DFT results

Ti2HfC (space group #65) | r²SCAN | unscreened plasma energy of free electrons: 3.82 eV | least unscreened plasma energy over polarisations: 3.10 eV | lowest plasmon: 17.51 eV | plasmonic quality −ε1/ε2 at 633 nm: 0.13 | sunlight absorbed by an opaque piece: 47 % | daylight through a 10 nm film: 30 %